Calculated properties

Within r2SCAN-D4//ωB97X-D3(BJ), the gas-phase ion-pair formation e⁻ + MoO2Cl2(AsH3) → MoOCl2(AsH3)⁺ + O⁻ + e⁻ (remark: not checked against measurements) is found to have a thermochemical threshold energy at 0 K of 11.71 eV. Within ωB97M-V//ωB97X-D3(BJ), gas-phase ion-pair production with cation rearrangement (e⁻ + MnO<sub>2</sub>Cl → MnOCl⁺ + O⁻ + e⁻) (remark: not checked against measurements; unsure, as CCSD(T) disagrees; a ground state's spin is unsure) is found to have a thermochemical threshold energy at 0 K of 11.53 eV.